Formula; Method; Remark; Formation energy referenced to gas-phase CH4, H2O and H2 [eV]
CCHCH(O)CCC/Mo(110) adsorption system; rev-vdW-DF2; this method missed its lab check; 5.44